First-principles data

crystal	symmetry	system	functional	remark	density of states within about 0.4 eV of the Fermi level [states/eV per atom]
shandite-type Rh3Pb2Se2	-	Rh_Pb^{×} center (6-fold site), 28-atom supercell	GGA-PBEsol	-	0.509
HfTa2C3	Cmcm	-	rev-vdW-DF2	doubtful	0.280
trigonal TaWSe2Te2	P3m1	P_Te center (next to 3 Ta), sublattice concentration 1/8	LDA	doubtful: the average over energy may be far from the value at the Fermi level itself, and can even change the other way	0.406
cubic Nb7W	Im-3m	-	GGA-PBEsol	-	1.183
AuCu3	P-6m2	-	GGA-PBE	-	0.300
hexagonal Ta2NbN3	P-62c	-	TPSS	-	0.112
tetragonal HfC (hafnium carbide)	I4/mmm	Va_C^{×} center, biaxial ε∥ = +1% on (001), 32 atoms/cell	GGA-PBEsol	-	0.191
monoclinic ordered Hf0.5Ti2.5WC4	C2/m	-	GGA-PBE	-	0.279